Calculations on the etch step (*NH)(*O)2SiF + HF(g) + NH3(g) → (*NH)(*O)SiF2 + *OH + NH3(g) (HF breaking the Si-O back bond, with NH3 as the proton's relay; NH in place of one of the site's O neighbours) on α-cristobalite SiO₂(101) surface with 4.9 single silanols/nm² (periodic slab with a lateral area of 1.63 nm²) with HSE06-D3(BJ)//r²SCAN+rVV10 with a CCSD(T) cluster correction (remark: not checked against measurements; a better way to the gas may need less) yield a desorption energy of the gas-phase product of 0.50 eV.